Relaxed structures from a DFT study of these cases:
- the reaction Mg* + F* + Htfac(g) → Mg(tfac)* + HF(g) (tfac = trifluoroacetylacetonate) at a top Mg atom (originally bonded to 5 F) on MgF2(110)
- the reaction Mg(tfac)* + F* → Mg vacancy + MgF(tfac)(g) (tfac = trifluoroacetylacetonate) at a top Mg atom (originally bonded to 5 F) on MgF2(110)
- the reaction Mg* + 2 F* → Mg vacancy + MgF2(g) at a top Mg atom (originally bonded to 5 F) on MgF2(110)
- the reaction Mg* + 2 F* + Htfac(g) → Mg vacancy + MgF(tfac)(g) + HF(g) (tfac = trifluoroacetylacetonate) at a top Mg atom (originally bonded to 5 F) on MgF2(110)
- the vacancy left by removing a top Mg atom (originally bonded to 5 F) and 2 F on MgF2(110)
- the etch reaction MgF2(s) + Htfac(g) → MgF(tfac)(g) + HF(g) (tfac = trifluoroacetylacetonate) of bulk MgF2 (P42/mnm)
- a top Mg atom (originally bonded to 5 F) carrying 1 tfac (the surface has 1 F fewer; tfac = trifluoroacetylacetonate) on MgF2(110)

They can include metastable forms and reference structures, such as a clean host or a free molecule. Learned potentials proposed many of the starting structures, and made any amorphous part.

A slab (C5F98H4Mg48O2), relaxed in r2SCAN+rVV10 with the first 40 atoms held:
157
Lattice="13.0206 0 0 6.5103 12.1487 0 0 0 30" pbc="T T F"
F 0.002 -0.001 6
F 6.512 -0.001 6
F 6.512 3.036 6
F 13.023 3.036 6
F 6.512 6.074 6
F 13.022 6.073 6
F 6.512 9.111 6
F 13.022 9.111 6
Mg 6.51 1.518 7.135
Mg 13.02 1.518 7.135
Mg 6.51 4.555 7.135
Mg 13.02 4.555 7.135
Mg 6.51 7.592 7.135
Mg 13.02 7.592 7.135
Mg 6.51 10.629 7.135
Mg 13.02 10.629 7.135
F 2.028 1.517 7.167
F 4.482 1.518 7.162
F 8.538 1.517 7.167
F 10.992 1.518 7.162
F 4.481 4.555 7.162
F 8.538 4.554 7.167
F 10.992 4.554 7.162
F 15.048 4.555 7.167
F 4.481 7.592 7.163
F 8.538 7.591 7.167
F 10.992 7.591 7.162
F 15.048 7.592 7.167
F 8.538 10.629 7.167
F 10.992 10.629 7.162
F 15.048 10.629 7.167
F 17.503 10.629 7.162
Mg 3.255 -0.001 7.346
Mg 9.765 -0.001 7.346
Mg 3.255 3.036 7.346
Mg 9.765 3.036 7.346
Mg 3.255 6.074 7.346
Mg 9.765 6.073 7.346
Mg 9.765 9.11 7.346
Mg 16.275 9.111 7.346
F 6.508 0.003 8.547
F 6.508 6.069 8.547
F 6.503 9.109 8.549
F 13.013 9.112 8.549
F 6.506 3.036 8.554
F 13.015 3.036 8.552
F 13.016 6.074 8.55
F 19.526 12.147 8.55
F 3.27 0.015 9.26
F 3.275 3.036 9.275
F 9.767 3.036 9.257
F 3.27 6.058 9.261
F 9.768 6.073 9.257
F 9.776 9.107 9.254
F 16.286 9.113 9.255
F 16.279 12.147 9.258
Mg 0.008 0 10.535
F 1.3 1.519 10.533
F 7.812 1.52 10.531
Mg 9.771 1.516 10.526
F 11.723 1.516 10.537
Mg 6.514 3.036 10.53
Mg 13.027 3.036 10.539
F 7.812 4.553 10.532
Mg 9.771 4.556 10.526
F 11.723 4.557 10.537
F 14.321 4.554 10.532
Mg 6.518 6.082 10.519
Mg 13.029 6.072 10.535
F 5.216 7.593 10.536
F 7.815 7.598 10.513
Mg 9.769 7.593 10.53
F 11.724 7.59 10.542
F 14.32 7.597 10.516
Mg 16.277 7.592 10.516
Mg 6.512 9.113 10.534
Mg 13.023 9.108 10.534
F 7.809 10.623 10.514
Mg 9.766 10.629 10.515
F 11.727 10.627 10.536
F 14.325 10.623 10.512
Mg 16.279 10.628 10.531
F 18.233 10.631 10.541
Mg 13.028 12.14 10.52
Mg 3.259 1.53 10.579
F 5.226 1.516 10.573
Mg 3.259 4.542 10.577
F 5.226 4.556 10.573
F 9.75 0.001 11.807
F 9.76 3.036 11.801
F 9.752 6.072 11.805
F 16.256 6.104 11.791
F 9.762 9.11 11.802
F 16.273 9.11 11.804
F 9.744 12.114 11.789
F 3.252 3.038 11.862
F 6.58 3.037 12.548
F 13.005 3.038 12.518
F 6.579 6.109 12.503
F 13.031 6.084 12.517
F 6.527 9.106 12.522
F 13.039 9.115 12.522
F 6.515 12.135 12.516
F 13.095 12.114 12.503
F 4.537 1.445 13.716
Mg 9.813 3.038 13.703
F 4.537 4.622 13.735
Mg 9.779 6.079 13.712
Mg 16.269 6.072 13.698
Mg 9.779 9.116 13.714
Mg 16.29 9.105 13.715
Mg 9.756 12.147 13.696
Mg 16.285 12.144 13.715
Mg 6.509 1.48 13.838
Mg 6.514 4.595 13.837
F 2.029 1.492 13.855
F 8.546 1.539 13.94
F 11 1.503 13.889
Mg 13.048 1.517 13.936
Mg 3.306 3.033 13.869
F 8.549 4.539 13.931
F 11.003 4.57 13.889
Mg 13.05 4.553 13.938
F 15.055 4.576 13.877
F 4.497 7.585 13.9
Mg 6.523 7.597 13.943
F 8.553 7.593 13.931
F 11.003 7.598 13.886
Mg 13.031 7.592 13.934
F 15.057 7.602 13.915
Mg 6.519 10.629 13.935
F 8.544 10.617 13.915
F 11.006 10.636 13.898
Mg 13.032 10.625 13.943
F 15.062 10.627 13.933
F 17.511 10.625 13.888
F 6.536 0.031 15.064
F 12.966 3.034 15.069
F 6.545 6.044 15.066
F 13.009 6.077 15.071
F 6.504 9.11 15.079
F 13.015 9.111 15.079
F 19.518 12.144 15.071
O 6.379 3.043 15.165
O 3.548 2.971 15.816
C 6.484 3.034 16.449
H 8.497 2.37 16.582
H 8.277 4.124 16.678
C 4.056 2.872 16.947
C 7.869 3.162 17.001
C 5.407 2.919 17.32
F 2.296 1.57 17.818
C 3.004 2.682 18.062
H 7.904 3.108 18.086
F 2.16 3.719 18.077
H 5.624 2.869 18.375
F 3.537 2.567 19.289

A molecule (C5F4H4MgO2), relaxed in r2SCAN+rVV10:
16
C5F4H4MgO2
Mg -1.642 2.055 -0.072
F -2.743 3.419 -0.091
O -0.312 1.37 -1.292
C 0.398 0.342 -1.075
C 1.373 0.036 -2.222
F 2.131 -1.045 -1.992
F 2.193 1.077 -2.418
F 0.694 -0.174 -3.358
C 0.384 -0.489 0.034
C -0.477 -0.292 1.137
C -0.429 -1.241 2.291
O -1.313 0.66 1.218
H 1.062 -1.328 0.054
H -0.212 -0.68 3.202
H 0.31 -2.027 2.16
H -1.418 -1.684 2.426

A molecule (C5F4H4MgO2), relaxed in r2SCAN+rVV10:
16
C5F4H4MgO2
Mg 1.564 0.365 -2.085
F 2.617 0.623 -3.461
O -0.175 -0.438 -1.849
C -0.785 -0.516 -0.74
C -2.151 -1.208 -0.856
F -2.926 -0.555 -1.732
F -2.81 -1.268 0.31
F -1.992 -2.463 -1.3
C -0.362 -0.068 0.502
C 0.881 0.57 0.711
C 1.263 1.008 2.088
O 1.721 0.797 -0.212
H -1.013 -0.217 1.348
H 2.159 0.463 2.394
H 0.474 0.845 2.817
H 1.535 2.064 2.064
